[r2SCAN+rVV10] AsCl₃ (P2₁2₁2₁): density = 2.75 g/cm³, energy above competing phases = -171 meV/atom, cohesive energy = 2.65 eV/atom